First-principles data

## AlN, W-for-Al substitution, charge 0, spin 3/2, about Cs symmetry, nucleus: Al with 4 N at 1.87 to 1.90 Å, 3.1 Å from the atom with the most spin, mean of 2 alike
DD-PBE0 on HSE06 geometries results
remark: the ground state is unsure
aluminum-27 nuclear quadrupole coupling eQV_zz/h: 3.61 MHz
atomic spin population (Voronoi partitioning): 0.010 electrons

## α-Al2O3 (R-3c), C-for-O substitution neighboring a C-for-O substitution, charge 0, spin 1, about C1 symmetry, nucleus: Al with 5 O at 1.87 to 2.02 Å and 1 C at 1.97 Å, 2.78 Å from the atom with the most spin
PBEsol on HSE06 geometries results
aluminum-27 nuclear quadrupole coupling eQV_zz/h: -7.43 MHz
atomic spin population (Voronoi partitioning): 0.069 electrons